1. rhombohedral BaB$_2$HfO$_6$ (space group #148): PBEsol elastic stiffness coefficient c$_{33}$ 87.27 GPa, elastic stiffness coefficient c$_{44}$ 23.76 GPa, Poisson's ratio (Voigt–Reuss–Hill average) 0.319, longitudinal sound speed in the polycrystalline material 5.216 km/s, speed of sound (shear waves, polycrystal) 2.689 km/s, Debye temperature from elastic constants 382.5 K
2. AlGeSb (space group P-3m1): HSE06 elastic stiffness coefficient c$_{33}$ 122.6 GPa, elastic stiffness coefficient c$_{44}$ 31.02 GPa, Poisson's ratio (Voigt–Reuss–Hill average) 0.244, empirically estimated Vickers hardness 5.249 GPa, longitudinal sound speed in the polycrystalline material 4.813 km/s, speed of sound (shear waves, polycrystal) 2.802 km/s
3. hexagonal Nb$_4$B$_2$SnSe (space group #187): HSE06 elastic stiffness coefficient c$_{33}$ 293.1 GPa, elastic stiffness coefficient c$_{44}$ 143.6 GPa, Poisson's ratio (Voigt–Reuss–Hill average) 0.243, longitudinal sound speed in the polycrystalline material 6.350 km/s, speed of sound (shear waves, polycrystal) 3.699 km/s, Debye temperature from elastic constants 489.2 K
4. tetragonal LaCoAl$_6$ (space group #123): PBEsol elastic stiffness coefficient c$_{33}$ 162.4 GPa, elastic stiffness coefficient c$_{44}$ 55.77 GPa, Poisson's ratio (Voigt–Reuss–Hill average) 0.250, longitudinal sound speed in the polycrystalline material 6.345 km/s, speed of sound (shear waves, polycrystal) 3.665 km/s, Debye temperature from elastic constants 460.2 K
5. Mo3Rh2Pt (space group P4/mmm): PBEsol elastic stiffness coefficient c$_{33}$ 495.0 GPa, elastic stiffness coefficient c$_{44}$ 200.9 GPa, intraband plasma frequency ω$_p$ (isotropic average) 6.251 eV, Drude ħω_p (ab-plane component) 6.729 eV, ⟨ρλ⟩ (orientational average) 8.983 10⁻¹⁶ Ω m², in-plane ρλ product 7.614 10⁻¹⁶ Ω m²
6. NiZnAl (space group P42/mmc): PBEsol elastic stiffness coefficient c$_{33}$ 274.3 GPa, elastic stiffness coefficient c$_{44}$ 62.64 GPa, intraband plasma frequency ω$_p$ (isotropic average) 6.449 eV, Drude ħω_p (ab-plane component) 7.012 eV, Drude plasma energy ħω_p along the c axis 5.144 eV, ⟨ρλ⟩ (orientational average) 9.954 10⁻¹⁶ Ω m²
7. tetragonal SrCo$_2$Ga$_2$ (space group #139): PBEsol elastic stiffness coefficient c$_{33}$ 84.22 GPa, elastic stiffness coefficient c$_{44}$ 37.50 GPa, Poisson's ratio (Voigt–Reuss–Hill average) 0.274, longitudinal sound speed in the polycrystalline material 4.309 km/s, speed of sound (shear waves, polycrystal) 2.406 km/s, Debye temperature from elastic constants 308.1 K
8. tetragonal BaAl$_2$Se$_4$ (space group #87): PBEsol elastic stiffness coefficient c$_{33}$ 62.22 GPa, elastic stiffness coefficient c$_{44}$ 5.59 GPa, Poisson's ratio (Voigt–Reuss–Hill average) 0.304, longitudinal sound speed in the polycrystalline material 2.785 km/s, speed of sound (shear waves, polycrystal) 1.478 km/s, Debye temperature from elastic constants 163.4 K
9. LuCuGe (space group P63mc): HSE06 elastic stiffness coefficient c$_{33}$ 132.8 GPa, elastic stiffness coefficient c$_{44}$ 79.66 GPa, Poisson's ratio (Voigt–Reuss–Hill average) 0.216, longitudinal sound speed in the polycrystalline material 4.435 km/s, speed of sound (shear waves, polycrystal) 2.668 km/s, Debye temperature from elastic constants 334.8 K
10. Cd2GeSiAs4 (space group I-42m): PBEsol elastic stiffness coefficient c$_{33}$ 96.52 GPa, elastic stiffness coefficient c$_{44}$ 34.42 GPa, ω$_{max}$(Γ) of the simulation cell 372.9 cm⁻¹, Poisson's ratio (Voigt–Reuss–Hill average) 0.329, longitudinal sound speed in the polycrystalline material 4.195 km/s, speed of sound (shear waves, polycrystal) 2.118 km/s
11. hexagonal Sc$_5$In (space group #189): PBEsol elastic stiffness coefficient c$_{33}$ 113.8 GPa, elastic stiffness coefficient c$_{44}$ 37.49 GPa, intraband plasma frequency ω$_p$ (isotropic average) 2.311 eV, Drude ħω_p (ab-plane component) 1.923 eV, Drude plasma energy ħω_p along the c axis 2.937 eV, ⟨ρλ⟩ (orientational average) 17.36 10⁻¹⁶ Ω m²
12. RbLiTeF6 (space group P312): PBEsol elastic stiffness coefficient c$_{33}$ 30.59 GPa, elastic stiffness coefficient c$_{44}$ 11.21 GPa, Poisson's ratio (Voigt–Reuss–Hill average) 0.363, longitudinal sound speed in the polycrystalline material 3.060 km/s, speed of sound (shear waves, polycrystal) 1.419 km/s, Debye temperature from elastic constants 181.9 K
13. hexagonal Ti$_2$PtPdIn$_2$ (space group #187): PBEsol elastic stiffness coefficient c$_{33}$ 222.4 GPa, elastic stiffness coefficient c$_{44}$ 19.36 GPa, intraband plasma frequency ω$_p$ (isotropic average) 4.572 eV, Drude ħω_p (ab-plane component) 3.004 eV, Drude plasma energy ħω_p along the c axis 6.683 eV, ⟨ρλ⟩ (orientational average) 10.88 10⁻¹⁶ Ω m²
14. tetragonal CoPtSi$_4$ (space group #123): PBEsol elastic stiffness coefficient c$_{33}$ 249.9 GPa, elastic stiffness coefficient c$_{44}$ 64.39 GPa, intraband plasma frequency ω$_p$ (isotropic average) 5.031 eV, Drude ħω_p (ab-plane component) 5.261 eV, Drude plasma energy ħω_p along the c axis 4.537 eV, ⟨ρλ⟩ (orientational average) 16.41 10⁻¹⁶ Ω m²
15. tetragonal WNb$_6$Pd (space group #139): PBEsol elastic stiffness coefficient c$_{33}$ 300.4 GPa, elastic stiffness coefficient c$_{44}$ 66.53 GPa, Poisson's ratio (Voigt–Reuss–Hill average) 0.353, longitudinal sound speed in the polycrystalline material 5.336 km/s, speed of sound (shear waves, polycrystal) 2.545 km/s, Debye temperature from elastic constants 331.8 K
16. YScGa (space group P4/nmm): HSE06 elastic stiffness coefficient c$_{33}$ 144.6 GPa, elastic stiffness coefficient c$_{44}$ 46.11 GPa, Poisson's ratio (Voigt–Reuss–Hill average) 0.242, longitudinal sound speed in the polycrystalline material 5.096 km/s, speed of sound (shear waves, polycrystal) 2.972 km/s, Debye temperature from elastic constants 339.0 K
17. hexagonal CsCaScF$_6$ (space group #174): LDA elastic stiffness coefficient c$_{33}$ 190.8 GPa, elastic stiffness coefficient c$_{44}$ 48.66 GPa, Poisson's ratio (Voigt–Reuss–Hill average) 0.341, longitudinal sound speed in the polycrystalline material 5.486 km/s, speed of sound (shear waves, polycrystal) 2.695 km/s, Debye temperature from elastic constants 384.5 K
18. MoGeC2 (space group P3m1): PBEsol elastic stiffness coefficient c$_{33}$ 413.4 GPa, elastic stiffness coefficient c$_{44}$ 60.97 GPa, Poisson's ratio (Voigt–Reuss–Hill average) 0.324, longitudinal sound speed in the polycrystalline material 6.949 km/s, speed of sound (shear waves, polycrystal) 3.546 km/s, Debye temperature from elastic constants 513.8 K
19. CaRh2GeP (space group I4mm): PBEsol elastic stiffness coefficient c$_{33}$ 183.6 GPa, elastic stiffness coefficient c$_{44}$ 66.87 GPa, intraband plasma frequency ω$_p$ (isotropic average) 3.829 eV, Drude ħω_p (ab-plane component) 3.564 eV, Drude plasma energy ħω_p along the c axis 4.311 eV, ⟨ρλ⟩ (orientational average) 15.76 10⁻¹⁶ Ω m²
20. TiPt5P (space group P4/mmm): PBEsol elastic stiffness coefficient c$_{33}$ 359.3 GPa, elastic stiffness coefficient c$_{44}$ 65.36 GPa, Poisson's ratio (Voigt–Reuss–Hill average) 0.364, longitudinal sound speed in the polycrystalline material 4.566 km/s, speed of sound (shear waves, polycrystal) 2.112 km/s, Debye temperature from elastic constants 287.4 K
21. tetragonal Rb$_2$CdF$_2$Br$_2$ (space group #139): BEEF-vdW elastic stiffness coefficient c$_{33}$ 30.57 GPa, elastic stiffness coefficient c$_{44}$ 5.34 GPa, Poisson's ratio (Voigt–Reuss–Hill average) 0.287, longitudinal sound speed in the polycrystalline material 2.854 km/s, speed of sound (shear waves, polycrystal) 1.561 km/s, Debye temperature from elastic constants 170.4 K
22. rhombohedral CsBiTe$_2$ (space group #166): PBEsol elastic stiffness coefficient c$_{33}$ 48.19 GPa, elastic stiffness coefficient c$_{44}$ 18.71 GPa, Poisson's ratio (Voigt–Reuss–Hill average) 0.272, longitudinal sound speed in the polycrystalline material 2.734 km/s, speed of sound (shear waves, polycrystal) 1.530 km/s, Debye temperature from elastic constants 148.6 K
23. hexagonal ordered V$_2$Si$_{0.5}$Sn$_{0.5}$C (space group #187): PBEsol elastic stiffness coefficient c$_{33}$ 313.0 GPa, elastic stiffness coefficient c$_{44}$ 131.7 GPa, Poisson's ratio (Voigt–Reuss–Hill average) 0.267, longitudinal sound speed in the polycrystalline material 7.133 km/s, speed of sound (shear waves, polycrystal) 4.020 km/s, Debye temperature from elastic constants 580.9 K
24. hexagonal HfZrCTe (space group #187): PBEsol elastic stiffness coefficient c$_{33}$ 287.3 GPa, elastic stiffness coefficient c$_{44}$ 124.4 GPa, Poisson's ratio (Voigt–Reuss–Hill average) 0.220, longitudinal sound speed in the polycrystalline material 5.451 km/s, speed of sound (shear waves, polycrystal) 3.265 km/s, Debye temperature from elastic constants 415.5 K
25. In2AlNAs2 (space group P3m1): PBEsol elastic stiffness coefficient c$_{33}$ 145.0 GPa, elastic stiffness coefficient c$_{44}$ 26.94 GPa, Poisson's ratio (Voigt–Reuss–Hill average) 0.321, empirically estimated Vickers hardness 4.562 GPa, longitudinal sound speed in the polycrystalline material 4.638 km/s, speed of sound (shear waves, polycrystal) 2.381 km/s
26. tetragonal CuAgZnGeS$_4$ (space group #82): LDA elastic stiffness coefficient c$_{33}$ 113.2 GPa, elastic stiffness coefficient c$_{44}$ 41.29 GPa, Poisson's ratio (Voigt–Reuss–Hill average) 0.343, longitudinal sound speed in the polycrystalline material 5.112 km/s, speed of sound (shear waves, polycrystal) 2.501 km/s, Debye temperature from elastic constants 313.6 K
27. trigonal TaSnSSe$_3$ (space group #156): rVV10 elastic stiffness coefficient c$_{33}$ 43.09 GPa, elastic stiffness coefficient c$_{44}$ 9.57 GPa, Poisson's ratio (Voigt–Reuss–Hill average) 0.270
28. tetragonal Mg$_3$AuAg$_2$ (space group #123): PBEsol elastic stiffness coefficient c$_{33}$ 98.49 GPa, elastic stiffness coefficient c$_{44}$ 60.26 GPa, intraband plasma frequency ω$_p$ (isotropic average) 7.902 eV, Drude ħω_p (ab-plane component) 8.024 eV, Drude plasma energy ħω_p along the c axis 7.651 eV, ⟨ρλ⟩ (orientational average) 9.942 10⁻¹⁶ Ω m²
29. tetragonal YRhSi (space group #129): HSE06 elastic stiffness coefficient c$_{33}$ 114.6 GPa, elastic stiffness coefficient c$_{44}$ 70.01 GPa, Poisson's ratio (Voigt–Reuss–Hill average) 0.226, longitudinal sound speed in the polycrystalline material 5.563 km/s, speed of sound (shear waves, polycrystal) 3.309 km/s, Debye temperature from elastic constants 410.5 K
30. NaInGeO4 (space group I-4): PBEsol elastic stiffness coefficient c$_{33}$ 48.42 GPa, elastic stiffness coefficient c$_{44}$ 26.12 GPa, Poisson's ratio (Voigt–Reuss–Hill average) 0.331, longitudinal sound speed in the polycrystalline material 3.964 km/s, speed of sound (shear waves, polycrystal) 1.995 km/s, Debye temperature from elastic constants 263.4 K
31. trigonal RbZnSbCl$_6$ (space group #149): PBEsol elastic stiffness coefficient c$_{33}$ 15.63 GPa, elastic stiffness coefficient c$_{44}$ 6.36 GPa, Poisson's ratio (Voigt–Reuss–Hill average) 0.343, longitudinal sound speed in the polycrystalline material 2.870 km/s, speed of sound (shear waves, polycrystal) 1.402 km/s, Debye temperature from elastic constants 149.8 K
32. tetragonal Zr$_3$CuZn$_2$ (space group #123): HSE06 elastic stiffness coefficient c$_{33}$ 134.8 GPa, elastic stiffness coefficient c$_{44}$ 61.84 GPa, Poisson's ratio (Voigt–Reuss–Hill average) 0.360, longitudinal sound speed in the polycrystalline material 4.718 km/s, speed of sound (shear waves, polycrystal) 2.207 km/s, Debye temperature from elastic constants 281.4 K